Calculated properties

## SnSb2Se2Te2, 2D form, +1.6% uniaxial strain along a shortest lattice vector
r2SCAN results
energy relative to the unstrained cell: 1.329 meV/atom
uniaxial stress, positive in tension: 1.246 N/m

## RbV3F10 (Pmma)
PBE+U results
formation energy: -3.20 eV/atom